Computed values

1. GaSiO2(BO3) [C2/c]: r2SCAN meta-GGA V/N 14 Å3/atom
2. ZnGa2S4 [P-42m, No. 111]: DFT (PBEsol) calculated lowest direct bandgap 2.02 eV
3. Fe2Pd3 [Cmcm]: r2SCAN meta-GGA V/N 14 Å3/atom
4. CsMn4SbS3 [Cmcm, No. 63]: HSE06 hybrid DFT V/N 33 Å3/atom